additional O atom in a-Al60Ti40, mean over cells, most stable site half filled in equilibrium with ideal triplet O2 gas / PBEsol on rescaled r²SCAN geometries (remark: not checked against measurements; a learned potential made the glass) / lg(p_gas/bar) at 25 °C -153.9 / lg(p_gas/bar) at 100 °C -121.0 / lg(p_gas/bar) at 400 °C -62.9